Computed values

Task: estimate the r²SCAN+rVV10 result for the band of the O-H stretch of OH bonded to Ta (one mode per cell) at the reacting site after the step Ta-O-H* + HfCl4 → Ta-O-HfCl3* + HCl (earlier: TaCl5 binds at O-H and loses Cl as HCl, then H2O replaces the grafted group's Cl with OH, releasing HCl (four times)) on Q³ α-cristobalite SiO2(101) surface (4.9 SiOH nm⁻²) (computational cell 1.6 nm² in area) (remark: the product may have lower forms).
Answer: d_avg of the bonds involved in the stretching mode 0.961 angstrom and bond-parallel Cartesian force constant k_∥ between the two bonded atoms 50.5 eV/Å²